1. pristine Ru(0001), surface Ru atom (bonded to 9 Ru, and to 2 C of the adsorbate; 0.1 Å above the adsorbate-free surface's top heavy atom; one of 3 alike) beside intact adsorbed benzaldehyde, surface concentration Γ = 0.99 nm⁻²: RPBE ΔSCF on r2SCAN+rVV10 geometries (remark: its lab check passed, but had no case like this) Ru 3d5/2 binding energy (referenced to the Fermi level, calibrated to one measured line) 279.71 eV, binding energy offset of the ruthenium 3d5/2 photoemission peak from the substrate's own peak -0.29 eV